Simulation summary

crystal	case	functional	remark	result
one Ta solute atom at a top-plane substitutional site of the Rh(211) stepped surface	-	rev-vdW-DF2	-	height of Ta relative to the top atomic plane of the clean surface -0.02 Å; Δr(Ta) relative to the lattice site 0.07 Å; shortest Ta–Rh distance 2.53 Å; QTAIM charge of Ta 1.21 e; Δr$_{max}$ (host atoms) 0.08 Å
single Ta_Ru defect on a site 3.9 Å under the stepped (10-15) surface of Ru	-	rev-vdW-DF2	-	height of Ta relative to the top atomic plane of the clean surface -3.84 Å; Δr(Ta) relative to the lattice site 0.05 Å; shortest Ta–Ru distance 2.67 Å; QTAIM charge of Ta 1.25 e; Δr$_{max}$ (host atoms) 0.08 Å
one Ta atom filling a monovacancy 3.7 Å beneath the Cu(110) surface	-	rev-vdW-DF2	-	height of Ta relative to the top atomic plane of the clean surface -3.68 Å; Δr(Ta) relative to the lattice site 0.06 Å; shortest Ta–Cu distance 2.58 Å; QTAIM charge of Ta 1.02 e; Δr$_{max}$ (host atoms) 0.15 Å
single Ta-for-Ir substitution 0.3 Å under the mixed Al–Ir termination of IrAl(110)	-	rev-vdW-DF2	-	height of Ta relative to the top atomic plane of the clean surface -0.16 Å; Δr(Ta) relative to the lattice site 0.09 Å; shortest Ta–Ir distance 2.64 Å; shortest Ta–Al distance 2.73 Å; QTAIM charge of Ta 0.83 e; Δr$_{max}$ (host atoms) 0.36 Å
Ta substituting for one Al atom at a depth of 4.2 Å in Al/Ni-terminated NiAl(110)	-	rev-vdW-DF2	-	height of Ta relative to the top atomic plane of the clean surface -4.11 Å; Δr(Ta) relative to the lattice site 0.06 Å; shortest Ta–Ni distance 2.51 Å; shortest Ta–Al distance 2.91 Å; QTAIM charge of Ta 0.98 e; Δr$_{max}$ (host atoms) 0.09 Å
one substitutional tantalum atom on the molybdenum sublattice 1.2 Å below the hexagonal MoSi$_2$(10-11) surface terminated by silicon	-	rev-vdW-DF2	-	height of Ta relative to the top atomic plane of the clean surface -1.08 Å; Δr(Ta) relative to the lattice site 0.12 Å; shortest Ta–Si distance 2.56 Å; QTAIM charge of Ta 0.84 e; Δr$_{max}$ (host atoms) 0.08 Å
single Ta-for-Ti substitution 1.0 Å under the terminating Si plane of C54 TiSi$_2$(111)	lattice parameters a < b < c	rev-vdW-DF2	the clean surface is partly reconstructed	height of Ta relative to the top atomic plane of the clean surface -1.00 Å; Δr(Ta) relative to the lattice site 0.03 Å; shortest Ta–Si distance 2.52 Å; QTAIM charge of Ta 0.72 e; Δr$_{max}$ (host atoms) 0.07 Å
Ta_Si defect in the topmost plane of the Si-terminated (111) surface of CoSi$_2$	off-site relaxation of Ta	rev-vdW-DF2	-	height of Ta relative to the top atomic plane of the clean surface -2.01 Å; Δr(Ta) relative to the lattice site 2.01 Å; shortest Ta–Si distance 2.50 Å; shortest Ta–Co distance 2.58 Å; QTAIM charge of Ta 0.96 e; Δr$_{max}$ (host atoms) 0.38 Å
single Ta_Ir defect on a site 4.6 Å under the stepped (211) surface of Ir	-	rev-vdW-DF2	-	height of Ta relative to the top atomic plane of the clean surface -4.58 Å; Δr(Ta) relative to the lattice site 0.02 Å; shortest Ta–Ir distance 2.72 Å; QTAIM charge of Ta 1.54 e; Δr$_{max}$ (host atoms) 0.05 Å
Ta_Al defect in the topmost plane of the Al-terminated (110) surface of Al$_3$Ta	-	rev-vdW-DF2	-	height of Ta relative to the top atomic plane of the clean surface 0.12 Å; Δr(Ta) relative to the lattice site 0.12 Å; shortest Ta–Al distance 2.73 Å; Ta–Ta separation to the closest tantalum atom 2.81 Å; QTAIM charge of Ta -0.58 e; Δr$_{max}$ (host atoms) 0.10 Å